1. am-InGaZnO₄, O atom (of a hydroxyl; neighbours Ga at 1.96 Å (which has 5 O), Zn at 2.15 Å (5 O), In at 2.63 Å (4 O); H at 0.965 Å; 0.97 Å from the defect) at interstitial H (charge -1; as a hydroxyl; nearest metals Ga at 2.5 Å, Zn at 2.7 Å, In at 3.0 Å, In at 3.2 Å and Zn at 3.6 Å): HSE06 on r²SCAN geometries (remark: such values missed their lab check; a learned potential made the glass; metals trap two of the electrons, and in HSE06 such forms are almost never as stable as charge +1; includes a lasting rearrangement of the glass) quadrupole coupling C_Q of ¹⁷O -7.53 MHz, field-gradient asymmetry η 0.61
2. amorphous In-Ga-Zn-O (In:Ga:Zn = 1:1:2), O atom (bonded to 1 In, 1 Ga and 2 Zn; 3.36 Å from the defect) at interstitial H (charge -1; as H on metal; nearest metals Zn at 1.7 Å, Ga at 1.7 Å, Zn at 2.9 Å, Zn at 3.0 Å and In at 3.3 Å): HSE06 on r²SCAN geometries (remark: such values missed their lab check; a learned potential made the glass; usually not the lowest form at this charge; includes a lasting rearrangement of the glass) quadrupole coupling C_Q of ¹⁷O 4.49 MHz
3. gallium zinc oxide (amorphous, 1 Ga per 1 Zn), O atom (bonded to 1 Ga and 3 Zn; 2.60 Å from the defect) at an O vacancy holding one H (charge -1; as H on metal; the missing O was bonded to 3 Ga; nearest metals Ga at 1.8 Å, Ga at 1.9 Å, Ga at 2.3 Å, Zn at 3.1 Å and Zn at 3.2 Å): HSE06 on r²SCAN geometries (remark: such values missed their lab check; a learned potential made the glass; metals trap two of the electrons, and in HSE06 such forms are almost never as stable as charge +1) quadrupole coupling C_Q of ¹⁷O 2.97 MHz
4. indium zinc oxide (amorphous, 1 In per 1 Zn), O atom (bonded to 3 In and 1 Zn; 2.83 Å from the defect) at an O vacancy (charge +2; the missing O was bonded to 2 In and 2 Zn; nearest metals Zn at 2.3 Å, In at 2.5 Å, In at 2.7 Å, Zn at 3.1 Å and Zn at 3.2 Å): LAK on r²SCAN geometries (remark: such values missed their lab check; a learned potential made the glass) quadrupole coupling C_Q of ¹⁷O 2.12 MHz
5. amorphous In-Ga-Zn-O (In:Ga:Zn = 2:1:1), O atom (bonded to 2 In and 1 Ga; 3.12 Å from the defect) at an O vacancy (charge 0; the missing O was bonded to 3 In and 1 Ga; nearest metals In at 1.8 Å, Ga at 1.9 Å, In at 2.6 Å, In at 3.4 Å and In at 3.6 Å): HSE06 on r²SCAN geometries (remark: such values missed their lab check; a learned potential made the glass) quadrupole coupling C_Q of ¹⁷O 4.78 MHz
6. amorphous In-Ga-Zn-O (In:Ga:Zn = 4:2:3), O atom (bonded to 3 In and 1 Zn; 2.97 Å from the defect) at an O vacancy holding one H (charge -1; as H on metal; the missing O was bonded to 1 In, 1 Ga and 1 Zn; nearest metals Ga at 1.4 Å, In at 1.8 Å, Zn at 2.2 Å, In at 3.2 Å and Zn at 3.3 Å): LAK on r²SCAN geometries (remark: such values missed their lab check; a learned potential made the glass; it may ionize in a larger cell; metals trap two of the electrons, and in HSE06 such forms are almost never as stable as charge +1) quadrupole coupling C_Q of ¹⁷O 1.48 MHz
7. amorphous In-Ga-Zn-O (In:Ga:Zn = 2:1:2), O atom (bonded to 1 In and 2 Ga; to 2 In and 2 Ga without the defect; 2.79 Å from the defect) at an O vacancy holding two H (charge 0; as two H on metals; the missing O was bonded to 1 In, 1 Ga and 2 Zn; nearest metals Zn at 2.0 Å, Zn at 2.0 Å, Ga at 2.5 Å, In at 2.8 Å and Zn at 3.1 Å): HSE06 on r²SCAN geometries (remark: such values missed their lab check; a learned potential made the glass; includes a lasting rearrangement of the glass) quadrupole coupling C_Q of ¹⁷O 5.10 MHz
8. amorphous In-Ga-Zn-O (In:Ga:Zn = 1:4:1), O atom (bonded to 3 Ga; 2.95 Å from the defect) at interstitial H (charge +1; as a hydroxyl; nearest metals Ga at 2.5 Å, Ga at 2.5 Å, Ga at 2.7 Å, Ga at 2.7 Å and Ga at 2.8 Å): DFT-r2SCAN (remark: such values missed their lab check; a learned potential made the glass) quadrupole coupling C_Q of ¹⁷O 4.45 MHz, field-gradient asymmetry η 0.59
9. indium gallium oxide (amorphous, 3 In per 1 Ga), O atom (bonded to 3 In; to 4 In without the defect; 2.81 Å from the defect) at an O vacancy (charge +2; the missing O was bonded to 3 In; nearest metals In at 2.2 Å, In at 2.3 Å, In at 2.3 Å, In at 3.6 Å and In at 3.6 Å): LAK on r²SCAN geometries (remark: such values missed their lab check; a learned potential made the glass; the sign means little, as η is near 1) quadrupole coupling C_Q of ¹⁷O 3.55 MHz
10. amorphous In-Ga-Zn-O (In:Ga:Zn = 2:2:1), O atom (bonded to 3 In and 1 Zn; 3.22 Å from the defect) at interstitial H (charge -1; as a hydroxyl; nearest metals Ga at 2.7 Å, In at 2.7 Å, In at 2.8 Å, In at 2.9 Å and In at 3.1 Å): LAK on r²SCAN geometries (remark: such values missed their lab check; a learned potential made the glass; metals trap two of the electrons, and in HSE06 such forms are almost never as stable as charge +1) quadrupole coupling C_Q of ¹⁷O -1.59 MHz
11. amorphous In-Ga-Zn oxide (In:Ga:Zn = 5:1:6), O atom (bonded to 2 In and 2 Zn at 1.99 to 2.20 Å), defect-free, quenched sample 1: r²SCAN with semicore states (remark: such values missed their lab check; a learned potential made the glass; the sign means little, as η is near 1) quadrupole coupling C_Q of ¹⁷O 2.31 MHz
12. amorphous In-Ga-Zn-O (In:Ga:Zn = 3:1:1), O atom (bonded to 2 In and 1 Ga; 2.05 Å from the defect) at interstitial H (charge -1; as a hydroxyl; nearest metals In at 2.7 Å, In at 2.8 Å, In at 2.9 Å, In at 3.0 Å and Zn at 3.1 Å): HSE06 on r²SCAN geometries (remark: such values missed their lab check; a learned potential made the glass; metals trap two of the electrons, and in HSE06 such forms are almost never as stable as charge +1; includes a lasting rearrangement of the glass) quadrupole coupling C_Q of ¹⁷O 4.10 MHz
13. gallium zinc oxide (amorphous, 1 Ga per 5 Zn), O atom (bonded to 2 Ga and 1 Zn; 3.75 Å from the defect) at interstitial H (charge -1; as a hydroxyl; nearest metals Ga at 2.4 Å, Zn at 2.5 Å, Zn at 2.5 Å, Zn at 2.6 Å and Zn at 3.0 Å): DFT-r2SCAN (remark: such values missed their lab check; a learned potential made the glass; it may ionize in a larger cell; metals trap two of the electrons, and in HSE06 such forms are almost never as stable as charge +1; includes a lasting rearrangement of the glass) quadrupole coupling C_Q of ¹⁷O 4.88 MHz, field-gradient asymmetry η 0.82
14. indium gallium oxide (amorphous, 1 In per 1 Ga), O atom (bonded to 2 In and 1 Ga at 1.82 to 2.27 Å), sample 3, generated by quenching, no defect introduced: r²SCAN with semicore states (remark: such values missed their lab check; a learned potential made the glass) quadrupole coupling C_Q of ¹⁷O 5.95 MHz
15. amorphous In-Ga-Zn oxide (In:Ga:Zn = 1:3:6), O atom (bonded to 2 Ga and 1 Zn at 1.84 to 1.97 Å), defect-free, quenched sample 3: DFT-r2SCAN (remark: such values missed their lab check; a learned potential made the glass) quadrupole coupling C_Q of ¹⁷O 5.33 MHz, field-gradient asymmetry η 0.56
16. gallium zinc oxide (amorphous, 1 Ga per 2 Zn), O atom (bonded to 4 Zn at 2.01 to 2.04 Å), sample 1, generated by quenching, no defect introduced: HSE06 on r²SCAN geometries (remark: such values missed their lab check; a learned potential made the glass) quadrupole coupling C_Q of ¹⁷O 3.75 MHz
17. amorphous In-Ga oxide (In:Ga = 1:5), O atom (bonded to 1 In and 2 Ga; 3.47 Å from the defect) at interstitial H (charge -1; as H on metal; nearest metals Ga at 1.7 Å, Ga at 1.8 Å, Ga at 2.3 Å, Ga at 2.8 Å and In at 3.3 Å): LAK on r²SCAN geometries (remark: such values missed their lab check; a learned potential made the glass; usually not the lowest form at this charge; the sign means little, as η is near 1) quadrupole coupling C_Q of ¹⁷O -4.23 MHz
18. indium zinc oxide (amorphous, 1 In per 5 Zn), O atom (bonded to 1 In and 3 Zn; 3.71 Å from the defect) at an O vacancy (charge 0; the missing O was bonded to 3 In; nearest metals In at 1.8 Å, In at 1.9 Å, In at 2.3 Å, Zn at 3.1 Å and Zn at 3.2 Å): LAK on r²SCAN geometries (remark: such values missed their lab check; a learned potential made the glass) quadrupole coupling C_Q of ¹⁷O -2.57 MHz
19. amorphous In-Ga-Zn-O (In:Ga:Zn = 4:1:1), O atom (bonded to 2 In and 1 Ga; to 2 In and 2 Ga without the defect; 3.24 Å from the defect) at an O vacancy (charge 0; the missing O was bonded to 2 In and 1 Ga; nearest metals In at 1.6 Å, In at 1.8 Å, Ga at 2.8 Å, In at 3.2 Å and In at 3.9 Å): LAK on r²SCAN geometries (remark: such values missed their lab check; a learned potential made the glass; includes a lasting rearrangement of the glass) quadrupole coupling C_Q of ¹⁷O 4.33 MHz
20. amorphous In-Ga-Zn-O (In:Ga:Zn = 3:1:2), O atom (bonded to 2 In and 1 Ga; 2.60 Å from the defect) at an O vacancy holding one H (charge -1; as H on metal; the missing O was bonded to 3 In and 1 Zn; nearest metals In at 1.7 Å, In at 2.1 Å, In at 2.5 Å, In at 2.7 Å and Zn at 3.7 Å): DFT-r2SCAN (remark: such values missed their lab check; a learned potential made the glass; it may ionize in a larger cell; metals trap two of the electrons, and in HSE06 such forms are almost never as stable as charge +1) quadrupole coupling C_Q of ¹⁷O 5.09 MHz, field-gradient asymmetry η 0.24
21. gallium zinc oxide (amorphous, 5 Ga per 1 Zn), O atom (bonded to 1 Ga and 2 Zn; 3.33 Å from the defect) at interstitial H (charge +1; as a hydroxyl; nearest metals Ga at 2.5 Å, Zn at 2.6 Å, Ga at 2.8 Å, Ga at 3.4 Å and Zn at 3.5 Å): DFT-r2SCAN (remark: such values missed their lab check; a learned potential made the glass; includes a lasting rearrangement of the glass) quadrupole coupling C_Q of ¹⁷O 4.74 MHz, field-gradient asymmetry η 0.71